First-principles data

Compound  Functional  Segregation energy per defect [eV]  Boundary energy [J/m²]  Excess volume [Å]
a Σ27(115) grain boundary in Cu with S for its tight atom  PET-MAD (a learned potential)  -0.0883  0.692  1.32